Simulation summary

With PBEsol, we obtain for YNiSi (space group Pnma) an average volume per atom of 16.5 Å^3/atom.
With HSE06, we obtain for NaBiW2O8 (space group P-1) a magnetization M of 0.00 μ_B/atom.
With PBE, we obtain for PrNiGe₂ (space group Cmcm) a formation energy from the elements of -0.74 eV per atom.
With r2SCAN, we obtain for Ca₄LaSbTe₄ (space group Cmcm) a formation energy from the elements of -1.82 eV per atom.
With r2SCAN, we obtain for spinel ZnAl₂Se₄ a magnetization M of 0.00 μ_B/atom.
Calculations on Ce₃O₃Br₂ (space group P4/nmm) with r2SCAN+rVV10 yield a formation energy from the elements of -3.13 eV per atom.
With HSE06, we obtain for InIrS₃ (space group Pna2₁) a calculated minimum direct band gap of 1.67 eV.
With HSE06, we obtain for Rb₄HgCl₆ (space group Im3̄m) a calculated minimum direct band gap of 4.32 eV.